compound  symmetry  case  theory  remark  isotropic component of the aluminum-27 hyperfine interaction [MHz]  b(²⁷Al) = (A∥ − A_iso)/2 [MHz]
alpha-alumina  R-3c, #167  substitutional Fe impurity at the Al site, charge 0, spin 5/2, about C3 symmetry, nucleus: Al with 6 O at 1.84 to 1.97 Å, 3.22 Å from the atom with the most spin, mean of 3 alike  HSE  the isotropic part lacks core polarization  0.87  0.63
w-aluminum nitride  -  N antisite on the Al site, charge -1, spin 1/2, about Cs symmetry, nucleus: Al with 4 N at 1.87 to 2.06 Å, 3.12 Å from the atom with the most spin, mean of 2 alike  PBEsol on HSE06 geometries  the isotropic part lacks core polarization  32.9  2.73